Calculations on VRuCoPt in Pmmm with rSCAN yield a computed Eg of 0.0 eV.